At the TASK level, interstitial oxygen near the interface between amorphous SiO2 and the underlying amorphous InGaZnO4 (6.2 Å from interface 2 on the amorphous InGaZnO4 side, bonds to 1 In, 1 O, 1 Zn in charge state +2 and to 2 Ga, 1 In, 1 Zn in charge state -2) (remark: one site in one model; the glass itself may hold the carrier; the defect moves or rebonds away from this site; not converged with the cell's size; an unsure charge correction; the same calculation in HSE06 missed its lab check) shows an Et − Ev (+2/0), a-InGaZnO4 of 0.25 eV.